LuOF (R-3m): theory against experiment

### Lattice constant c
| source | value | notes |
|---|---|---|
| expt. | 18.52 Å | rhombohedral, hexagonal axes |
| HSE | 18.68 Å | calculated |
| GGA-PBEsol | 18.56 Å | calculated |
| r²SCAN | 18.6 Å | calculated |

### Lattice constant a
| source | value | notes |
|---|---|---|
| expt. | 3.718 Å | rhombohedral, hexagonal axes |
| GGA-PBEsol | 3.716 Å | calculated |
| HSE | 3.734 Å | calculated |
| r²SCAN | 3.733 Å | calculated |